* (10-10)-oriented wurtzite gallium arsenide surface (space group P6<sub>3</sub>mc, No. 186), 13.7 Å slab: GGA-PBE (remark: doubtful: it includes the strain energy of another functional's geometry) γ<sub>surf</sub> 0.5 J/m2; vs experiment: GaAs (zinc-blende, F-43m): surface energy 0.86 J/m² ((110) face)
* orthorhombic zirconia (space group Pnma, No. 62), substitutional Nb impurity at the Zr site, sublattice concentration 1/8: GGA-PBEsol (remark: doubtful) total spin magnetic moment of the cell 0.034 μ_B, maximum local spin moment 0.010 μ_B
* AsSbBr<sub>3</sub>I<sub>3</sub>, ultrathin sheet: WC (remark: doubtful) ionization energy 6.4 eV
* (0 0 1)-oriented rocksalt tantalum carbide surface, 6.7 Å slab: LDA (remark: doubtful: it includes the strain energy of another functional's geometry) γ<sub>surf</sub> 2.0 J/m2; vs experiment: TaC (phase not stated): mean surface energy 1.29 J/m² (1373 K)
* monoclinic ordered SnS<sub>0.25</sub>Se<sub>1.75</sub> (space group Pm, No. 6), neutral S-on-Se antisite (site 2 of 7), 24-atom cell, chemical potentials of the pure elements: PET-OMat-S+D3(BJ) (machine-learned potential) energy of formation -0.2 eV
* orthorhombic ordered Ga<sub>0.8</sub>Al<sub>0.2</sub>P (space group Imm2, No. 44): PET-OMat-S (machine-learned potential) V/N 21 A^3/atom
* RhCo (space group R-3m): GGA-PBEsol unit-cell edge length a 2.603 Å, unit cell dimension c 12.48 Å, density 11.01 g cm⁻³, average nearest-neighbor distance 2.566 Å, minimum nearest-neighbour distance 2.566 Å
* (1 1 0)-oriented cubic Pd<sub>2</sub>LiSb surface (space group Fm-3m, No. 225), 9.0 Å slab: r²SCAN (remark: doubtful: it includes the strain energy of another functional's geometry) γ<sub>surf</sub> 0.8 J/m2
* (11-20)-oriented rhombohedral ordered PbS<sub>0.5</sub>Se<sub>0.5</sub> surface (space group R-3m, No. 166), 8.5 Å slab: GGA-PBE ionization energy 4.5 eV
* La4Hf3TiO14 (space group R-3m): PW91 ΔH<sub>mix</sub> relative to La<sub>2</sub>Ti<sub>2</sub>O<sub>7</sub> (Fd-3m) and La<sub>2</sub>Hf<sub>2</sub>O<sub>7</sub> (Fd-3m) 2.363 meV atom⁻¹
* Hg3AsSe3SI (space group P63mc): r2SCAN+D3(BJ) formation energy -0.3 eV per atom
* orthorhombic Zr<sub>3</sub>ScSi<sub>4</sub> (space group Imm2, No. 44): rVV10 density of states within about 0.4 eV of the Fermi energy 0.395 states/eV per atom
* ZnInAlO4 (space group R3m), (11-20) surface, 8.2 Å film: SevenNet-l3i5 (machine-learned potential) γ<sub>surf</sub> 1.0 J/m2
* monoclinic ordered Mg<sub>0.375</sub>Cd<sub>0.625</sub>S (space group Pm, No. 6): GGA-PBE (remark: doubtful: it includes the strain energy of another functional's geometry) formation energy -0.9 eV per atom
* Ge3Si7 (space group Cm), neutral Si vacancy (site 1 of 7), 30-atom cell: GGA-PBE average outward breathing displacement of the defect's nearest neighbours -0.242 Å, largest displacement of a host atom 0.402 Å
* monoclinic TiZrSe<sub>3</sub>Te (space group Pm, No. 6), ultrathin sheet, 3L: PBE+D3(BJ) (remark: doubtful: differences from other cells or methods may come from unequal k-meshes, smearings or other settings) density of states within about 0.2 eV of the Fermi energy 0.263 states/eV per atom
* monoclinic Al<sub>2</sub>Ga<sub>2</sub>ScInN<sub>6</sub> (space group Cm, No. 8): GGA-PBE formation energy -0.8 eV per atom
* orthorhombic In<sub>3</sub>AlP<sub>2</sub>As<sub>2</sub> (space group Fmm2, No. 42): GGA-PBE frequency of the highest optical mode at Γ in the computed cell 377.4 cm⁻¹, ΔH<sub>mix</sub> relative to In<sub>2</sub>PAs (P-4m2) and Al<sub>2</sub>PAs (P-4m2) 4.845 meV atom⁻¹
* sinoite (disilicon dinitride oxide), (0 1 0) slab, 11.0 Å slab: HSE06@PBE ionization energy 7.5 eV
* PtNiGeSi (space group Pmc21), (010) surface, 5.9 Å film: GGA-PBEsol work function φ 4.8 eV
* Fe3Sn, (0001) film, about 8 Å thick, with Ge for the outermost Sn: PW91 density of states within about 0.2 eV of the Fermi energy 0.708 states/eV per atom, spin polarization near the Fermi level -22.77 %, maximum local spin moment 2.429 μ_B
* rutile SnO2 (space group P42/mnm), (100) surface, 11.9 Å film: PBE0@PBE electron affinity (EA) 6.0 eV; vs experiment: SnO2 (rutile, P42/mnm): electron affinity 4.5 eV (approximate, from conduction band minimum versus vacuum)
* (1 0 0)-oriented monoclinic CuCo surface (space group C2/m, No. 12), 4.0 Å slab: AM05 work function φ 4.7 eV
* (10-10)-oriented w-boron nitride surface, 6.6 Å slab: GGA-PBEsol calculated band-gap energy 4.5 eV; vs experiment: bulk BN (hexagonal, P63/mmc): band gap 6.4 eV (approximate)